compound	symmetry	system	functional	result	expt.
Ag2InSn	Cmmm	-2% biaxial strain in the (010) plane	DFT (r2SCAN)	mean in-plane stress, positive in tension -2.389 GPa	-
tetragonal HfO2	-	-	GW (G0W0 from PBE)	calculated smallest direct gap 6.448 eV	HfO2 (phase not stated): smallest direct gap 5.9 eV